Simulation summary

BiSbSe4 (No. 63) was studied in PBE+D3(BJ) (remark: doubtful: it includes the strain energy of another functional's geometry), where its formation energy equals 0.0 eV per atom.
Within vdW-DF-cx, IrO4Ta (No. 14) (remark: doubtful: it includes the strain energy of another functional's geometry) is found to have a formation energy of -2.0 eV per atom.